Simulation summary

optB88-vdW//rev-vdW-DF2 gives RuOCp adsorbed on Ru(10-15) (remark: the same calculation in rev-vdW-DF2 missed its lab check) a formation energy (reference phases: Ru(s), CH$_4$(g), H$_2$O(g), H$_2$(g)) of 3.40 eV.